DFT results

- free-standing (011) slab of polar orthorhombic (Pca21) ZrO2 with 8 cation layers, polar axis along c, each face with 3 extra O in peroxide form per 38 Å² surface cell: one-shot HSE06 on r2SCAN+rVV10 orbitals and geometries (remark: not checked against measurements; includes the effect of the field from its faces' net charge; rough, as the bare film leaves this phase) reaction energy per O added to the bare film as a peroxide from O2 (negative if favourable) 0.889 eV